Calculated properties

1. tetragonal barium strontium zirconium oxide BaSrZr2O6 (P4/mmm): DFT-LDA formation energy from the elements -3.8 eV/atom
2. inverse Heusler CoMn2Sb: MACE-MPA-0 (machine-learned potential) formation energy from the elements 0.0 eV/atom